First-principles data

DFT (PBEsol) predicts that Ni3In [P6_3/mmc, No. 194] (under 8 GPa) has a net magnetization of 0.1 μB/atom.